Calculated properties

[LAK with a full core hole on r2SCAN geometries] a-InGaZnO₄ cooled at a rate of 270 × 10¹² K/s, O atom (neighbours Ga at 1.85 Å (which has 4 O), Zn at 1.91 Å (4 O), Zn at 1.97 Å (4 O)), undefected host, quenched structure no. 1, broadening width 1 eV, energies corrected to reproduce the experimental peak in ZnO (remark: not checked against measurements; a learned potential made the glass): O K-edge XANES peak height (absolute cross section, peak 1 of 2) = 0.99 Mb, σ_peak (O K-edge, 2nd of 2 peaks) = 0.53 Mb